First-principles data

Sr2SeAt2 (P-3m1) was studied in r²SCAN+SOC, where its valence-band spin splitting equals 0.00 meV, its α (VB spin splitting) equals 0.00 eV Å, its conduction band spin-splitting energy equals 0.00 meV and its conduction band spin splitting parameter α_c equals 0.00 eV Å. Li6FeH8 (Fm-3m) was studied in r²SCAN+SOC, where its valence-band spin splitting equals 0.00 meV, its α (VB spin splitting) equals 0.00 eV Å, its conduction band spin-splitting energy equals 0.00 meV and its conduction band spin splitting parameter α_c equals 0.00 eV Å. CeCdPN (R-3m) was studied in r²SCAN+SOC, where its valence-band spin splitting equals 0.00 meV, its α (VB spin splitting) equals 0.00 eV Å, its conduction band spin-splitting energy equals 0.00 meV and its conduction band spin splitting parameter α_c equals 0.00 eV Å. Within r²SCAN+SOC, C23H16 (P-1) is found to have a valence-band spin splitting of 0.00 meV, an α (VB spin splitting) of 0.00 eV Å, a conduction band spin-splitting energy of 0.00 meV and a conduction band spin splitting parameter α_c of 0.00 eV Å. Within r²SCAN+SOC, churchite-type YPO4·2H2O is found to have a valence-band spin splitting of 0.00 meV, an α (VB spin splitting) of 0.00 eV Å, a conduction band spin-splitting energy of 0.00 meV and a conduction band spin splitting parameter α_c of 0.00 eV Å. Within r²SCAN+SOC, Sr2P7Br (P213) is found to have a valence-band spin splitting of 6 meV and a conduction band spin-splitting energy of 0.00 meV. C21H44LiN3Si2 (P1) was studied in r²SCAN+SOC, where its valence-band spin splitting equals 0.00 meV and its conduction band spin-splitting energy equals 0.00 meV. Within r²SCAN+SOC, C18H6F18N2 (P-1) is found to have a valence-band spin splitting of 0.00 meV, an α (VB spin splitting) of 0.00 eV Å, a conduction band spin-splitting energy of 0.00 meV and a conduction band spin splitting parameter α_c of 0.00 eV Å. Within r²SCAN+SOC, InYFr2Cl6 (Fm-3m) is found to have a valence-band spin splitting of 0.00 meV, an α (VB spin splitting) of 0.00 eV Å, a conduction band spin-splitting energy of 0.00 meV and a conduction band spin splitting parameter α_c of 0.00 eV Å. Within r²SCAN+SOC, Cs2As3 (Fmmm) is found to have a valence-band spin splitting of 0.00 meV, an α (VB spin splitting) of 0.00 eV Å, a conduction band spin-splitting energy of 0.00 meV and a conduction band spin splitting parameter α_c of 0.00 eV Å. Within r²SCAN+SOC, PtGeSe (Pca21) is found to have a valence-band spin splitting of 57 meV and a conduction band spin-splitting energy of 81 meV. Within r²SCAN+SOC, Y2OSeF2 (P63/m) is found to have a valence-band spin splitting of 0.00 meV, an α (VB spin splitting) of 0.00 eV Å, a conduction band spin-splitting energy of 0.00 meV and a conduction band spin splitting parameter α_c of 0.00 eV Å. HgK6F8 (R-3) was studied in r²SCAN+SOC, where its valence-band spin splitting equals 0.00 meV, its α (VB spin splitting) equals 0.00 eV Å, its conduction band spin-splitting energy equals 0.00 meV and its conduction band spin splitting parameter α_c equals 0.00 eV Å. Within r²SCAN+SOC, K2Sb4S7 (C2/c) is found to have a valence-band spin splitting of 0.00 meV, an α (VB spin splitting) of 0.00 eV Å, a conduction band spin-splitting energy of 0.00 meV and a conduction band spin splitting parameter α_c of 0.00 eV Å. CsTlSe2H2 (I4/m) was studied in r²SCAN+SOC, where its valence-band spin splitting equals 0.00 meV, its α (VB spin splitting) equals 0.00 eV Å, its conduction band spin-splitting energy equals 0.00 meV and its conduction band spin splitting parameter α_c equals 0.00 eV Å. C13H8F2N4S (C2/c) was studied in r²SCAN+SOC, where its valence-band spin splitting equals 0.00 meV, its α (VB spin splitting) equals 0.00 eV Å, its conduction band spin-splitting energy equals 0.00 meV and its conduction band spin splitting parameter α_c equals 0.00 eV Å. Within r²SCAN+SOC, SnCs2As2Se9 (P21) is found to have a valence-band spin splitting of 0.00 meV and a conduction band spin-splitting energy of 0.00 meV. Sn2NiFeTa2 (I-42d) was studied in r²SCAN+SOC, where its valence-band spin splitting equals 35 meV and its conduction band spin-splitting energy equals 2 meV. Within r²SCAN+SOC, Cu3La3Sb4 (I-43d) is found to have a valence-band spin splitting of 0.00 meV and a conduction band spin-splitting energy of 0.00 meV. PtSeO3 (P21/m) was studied in r²SCAN+SOC, where its valence-band spin splitting equals 0.00 meV, its α (VB spin splitting) equals 0.00 eV Å, its conduction band spin-splitting energy equals 0.00 meV and its conduction band spin splitting parameter α_c equals 0.00 eV Å. Cu2S2O7 (C2/c) was studied in r²SCAN+SOC, where its valence-band spin splitting equals 0.00 meV, its α (VB spin splitting) equals 0.00 eV Å, its conduction band spin-splitting energy equals 0.00 meV and its conduction band spin splitting parameter α_c equals 0.00 eV Å. Within r²SCAN+SOC, Ag2HgICl3 (Cm) is found to have a valence-band spin splitting of 18 meV, a conduction band spin-splitting energy of 11 meV and a conduction band spin splitting parameter α_c of 0.32 eV Å. Within r²SCAN+SOC, CuInP2Se6 (CIPSe) (P-31c) is found to have a valence-band spin splitting of 0.00 meV, an α (VB spin splitting) of 0.00 eV Å, a conduction band spin-splitting energy of 0.00 meV and a conduction band spin splitting parameter α_c of 0.00 eV Å. Within r²SCAN+SOC, Rb2MoS4 (rubidium tetrathiomolybdate) (Pnma) is found to have a valence-band spin splitting of 0.00 meV, an α (VB spin splitting) of 0.00 eV Å, a conduction band spin-splitting energy of 0.00 meV and a conduction band spin splitting parameter α_c of 0.00 eV Å. Within r²SCAN+SOC, C14H15N5O (P-1) is found to have a valence-band spin splitting of 0.00 meV, an α (VB spin splitting) of 0.00 eV Å, a conduction band spin-splitting energy of 0.00 meV and a conduction band spin splitting parameter α_c of 0.00 eV Å. Within r²SCAN+SOC, WS8Cl6 (P-1) is found to have a valence-band spin splitting of 0.00 meV, an α (VB spin splitting) of 0.00 eV Å, a conduction band spin-splitting energy of 0.00 meV and a conduction band spin splitting parameter α_c of 0.00 eV Å. K2SnO3 (potassium stannate) (Pnma) was studied in r²SCAN+SOC, where its valence-band spin splitting equals 0.00 meV, its α (VB spin splitting) equals 0.00 eV Å, its conduction band spin-splitting energy equals 0.00 meV and its conduction band spin splitting parameter α_c equals 0.00 eV Å. Ag2CrO4 (silver chromate) (I-42m) was studied in r²SCAN+SOC, where its valence-band spin splitting equals 0.00 meV and its conduction band spin-splitting energy equals 0.00 meV. Na2CeO3 (sodium cerate) (C2/m) was studied in r²SCAN+SOC, where its valence-band spin splitting equals 0.00 meV, its α (VB spin splitting) equals 0.00 eV Å, its conduction band spin-splitting energy equals 0.00 meV and its conduction band spin splitting parameter α_c equals 0.00 eV Å. Within r²SCAN+SOC, Zn4RbSbO7 (P63mc) is found to have a valence-band spin splitting of 5 meV and a conduction band spin-splitting energy of 0.00 meV. Within r²SCAN+SOC, InS2H (Pmn21) is found to have a valence-band spin splitting of 20 meV and a conduction band spin-splitting energy of 0.00 meV. C15H12N2O3 (P21) was studied in r²SCAN+SOC, where its valence-band spin splitting equals 0.00 meV and its conduction band spin-splitting energy equals 0.00 meV.